DFT results

Q: What does DFT-r2SCAN give for Mg2Cd3SeTe4 (space group R3m) ((10-10) biaxial strain, ε = +2.4%) (remark: without LO-TO splitting)?
A: The highest Γ-point phonon frequency is 291 cm-1.

Task: estimate the DFT-r2SCAN result for L10 NiPt (space group P4/mmm).
Answer: magnetic moment per atom 0.64 μ_B/atom
When NiPt (disordered, Fm-3m) is measured, the saturation moment per atom is 0.25 μB (disordered, vibrating sample magnetometer).

Task: estimate the PET-OMAD-S (machine-learned potential) result for In2Ga2PAs3 (space group R3m) (under 4 GPa pressure).
Answer: lowest optical-branch frequency at the BZ center (negative for an imaginary mode) 31.67 cm-1

Q: What does DFT-r2SCAN give for YMnNiGe2 (space group F222) (remark: doubtful)?
A: The largest normal-mode wavenumber at the simulation cell's Brillouin-zone center is 285.2 cm-1 and the mixing enthalpy with respect to I4/mmm YMn2Ge2 and I4/mmm YNi2Ge2 is -8.337 meV atom⁻¹.

Task: estimate the DFT-PBEsol result for AuBiTe2 (space group R-3m).
Answer: DOS near EF (about ±0.2 eV) 0.403 states/eV per atom, Fermi velocity averaged over the Fermi surface 8.822 10⁵ m/s, arithmetic mean of the Voigt and Reuss shear moduli 17.55 GPa, Hill-averaged Young's modulus 48.61 GPa, elastic stiffness constant C11 89.24 GPa and elastic stiffness constant C12 58.06 GPa

Q: What does DFT-r2SCAN give for Hf3ZrN (space group Pm-3m)?
A: The average volume per atom is 18.2 Å3/atom.

Task: estimate the rVV10 result for ordered GeSe0.5Te0.5 (space group R3m) (-1.5% axial strain in the [1-100] direction).
Answer: lowest optical-branch frequency at the BZ center (negative for an imaginary mode) 44.06 cm-1

Task: estimate the LAK result for TiSiC2 (space group R3m).
Answer: harmonic mean of the directional hole effective masses 1.401 mₑ